Computed values

When a complex of Ta substituting for Zr and Cl substituting for O in monoclinic zirconia (space group P21/c) (charge +1, spin 1/2, on the O site with 3 Zr at a mean 2.09 Å, about C1 symmetry, nucleus: Zr with 7 O at 2.05 to 2.26 Å, 3.49 Å from the atom with the most spin) is calculated with PBEsol on HSE06 geometries (remark: not checked against measurements), the quadrupolar coupling constant of ⁹¹Zr is -21.4 MHz.